Simulation summary

formula, system, method, remark, ⁶⁷Zn isotropic hyperfine parameter A_iso [MHz], ⁶⁷Zn hyperfine tensor eigenvalue closest to zero [MHz], intermediate-magnitude principal component of the zinc-67 hyperfine interaction [MHz], zinc-67 principal hyperfine parameter A of largest magnitude [MHz]
amorphous InGaZnO4, "Zn atom (neighbours O at 1.87, 1.99 and 2.07 Å; H at 1.72 Å; nearest metal Ga at 2.95 Å; 1.72 Å from the defect) at an O vacancy holding one H (charge 0; as H on metal; the missing O was bonded to 1 Ga and 2 Zn; nearest metals Ga at 1.7 Å, Zn at 2.1 Å, In at 2.6 Å, Zn at 3.0 Å and Zn at 3.4 Å)", HSE06 on r2SCAN geometries, not checked against measurements; a learned potential made the glass; the isotropic part lacks core polarization; this form is never the stable one in HSE06, 16.0, 15.0, 15.1, 18.0